{"compound": "CF2 on clean IrO2(110)", "system": "coverage 0.83 per nm², intact", "method": "vdW-DF2", "remark": "the thin slab distorts; at best metastable, as a reacted form is lower in r2SCAN+rVV10", "length of the shortest adsorbate-to-surface C-Ir bond [Å]": 2.17}